Simulation summary

[PBEsol on HSE06 geometries] monoclinic hafnium dioxide, substitutional In impurity at the Hf site paired with a substitutional F impurity at the O site, charge -1, spin 1/2, on the O site with 3 Hf at a mean 2.08 Å, about C1 symmetry, nucleus: Hf with 7 O at 2.06 to 2.24 Å, 4.01 Å from the atom with the most spin (remark: this charge is never the stable one; the isotropic part lacks core polarization): isotropic hyperfine coupling constant of ¹⁷⁷Hf = 8.80 MHz, ¹⁷⁷Hf anisotropic hyperfine parameter b (A∥ = a + 2b) = 0.84 MHz